Co diffusion along the Σ7 (0001) twist grain boundary in hcp Ru | RPBE (remark: the same calculation in r2SCAN missed its lab check) | relative energy of substitutional Co, referenced to the most stable Co state there: 0.00 eV | E(Co_Ru + V_Ru pair) − E(most stable Co state there): 1.73 eV